Simulation summary

- TaGeNi$_{12}$Ga$_2$ (space group I4/mmm, #139): r2SCAN meta-GGA E$_{form}$ -0.29 eV atom⁻¹
- PN$_2$Br$_5$ (space group P1, #1): SCAN+rVV10 E$_{form}$ -0.40 eV atom⁻¹
- Bi$_4$As$_4$Se$_8$TeS$_3$ (space group Pm, #6): rev-vdW-DF2 E$_{form}$ -0.23 eV atom⁻¹
- ZnAlNO (space group Pmc2$_1$, #26): LAK (remark: doubtful: it includes the strain energy of another functional's geometry) E$_{form}$ -1.75 eV atom⁻¹
- K$_8$NaLi$_3$Sb$_4$ (space group Imm2, #44): DFT (PBEsol) E$_{form}$ -0.45 eV atom⁻¹
- VTa$_2$Si$_2$ (space group P4/mbm, #127): r2SCAN meta-GGA E$_{form}$ -0.58 eV atom⁻¹
- Nb$_2$Pt$_2$Se$_5$Te$_3$ (space group P3m1, #156): OFR2 (remark: doubtful: it includes the strain energy of another functional's geometry) E$_{form}$ -0.50 eV atom⁻¹
- Tl$_2$SCl$_4$Br$_2$ (space group I4/mmm, #139): PET-OMat-S (machine-learned potential) E$_{form}$ -0.67 eV atom⁻¹
- Ti$_4$C$_3$Pb (space group R-3m, #166): optPBE-vdW (remark: doubtful: it includes the strain energy of another functional's geometry) E$_{form}$ -0.79 eV atom⁻¹
- Hf5Mn4Cu (space group P4/mmm): DFT (PBEsol) E$_{form}$ -0.17 eV atom⁻¹
- CoPd$_4$Al$_5$ (space group P4/mmm, #123): MS-B86bl (remark: doubtful: it includes the strain energy of another functional's geometry) E$_{form}$ -0.89 eV atom⁻¹
- AgInSiSe$_4$ (space group I-4, #82): WC E$_{form}$ -0.40 eV atom⁻¹